DFT results

formula, symmetry, system, theory, remark, result
Ca3Ag3Ga intermetallic, P-1, "Hg(Ga), 1 in 4", DFT (PBEsol), -, density of states within about 0.4 eV of the Fermi level 0.571 states/eV per atom
PtAu2 intermetallic, P-3m1, "(11-20) surface, 5.7 Å film", DFT (PBEsol), -, density of states within about 0.2 eV of the Fermi level 0.604 states/eV per atom
BaSrCuGe, R3m, "(11-20) surface, 4.3 Å film", r2SCAN+rVV10, -, work function 2.54 eV
Mg2La3Au3Sn, Amm2, "Ag substituting for Mg, 1 in 8", r2SCAN+SOC, -, density of states within about 0.4 eV of the Fermi level 0.599 states/eV per atom
MgAg2SiTe4, I-42m, -, DFT (r2SCAN), -, formation energy -0.33 eV/atom
D019 WIr3, -, -, r2SCAN+rVV10, -, density of states within about 0.2 eV of the Fermi level 0.510 states/eV per atom
Hf3ZrFe4 intermetallic, P4/mmm, "(110) surface, 11.0 Å film", WC, doubtful: it includes the strain energy of another functional's geometry, surface energy 2.60 J/m2
ZrRhAg2 intermetallic, I4/mmm, "(100) surface, 5.7 Å film", DFT (r2SCAN), -, density of states within about 0.2 eV of the Fermi level 0.638 states/eV per atom
Sc2Ag3 intermetallic, I4/mmm, "neutral N(i), 25-atom cell, Sc-rich", r2SCAN+D3(BJ)-ATM+SOC, doubtful: it includes the strain energy of another functional's geometry, formation energy -1.89 eV
Mg8In6AlCd, I4/mmm, -, DFT (r2SCAN), -, density of states within about 0.4 eV of the Fermi level 0.352 states/eV per atom; energy of mixing from Mg4In3Cd and Mg4In3Al in the P4/mmm structure 3.955 meV/atom
Ti2GaC MAX phase, P63/mmc, -, optB88-vdW, -, density of states within about 0.4 eV of the Fermi level 0.403 states/eV per atom
In5AlP6, Pmm2, "neutral Al-on-P antisite (site 3 of 4), 24-atom cell", DFT (r2SCAN), "doubtful: the moment doesn't fit the electron count, so bands are partly filled on this k-mesh", net spin moment of the cell 1.229 μB; largest spin moment on one atom 0.100 μB
(010)-oriented In3GaPAs3 surface, Cm, 8.4 Å film, hybrid DFT (HSE06), -, ionization potential 5.43 eV
AgAl3 intermetallic, Pmmn, "(010) surface, 8.0 Å film", PET-MAD-S 1.6 (machine-learned potential), -, surface energy 1.14 J/m2
PbAl2ZrO6 (lead aluminum zirconium oxide), P-3m1, -, DFT (PBEsol), -, lowest optical phonon at the zone centre (negative if imaginary) 51.24 cm⁻¹
L12 TiIr3, Pm-3m, "Rh(Ti), 1 in 8", MS-B86bl, -, density of states within about 0.4 eV of the Fermi level 0.699 states/eV per atom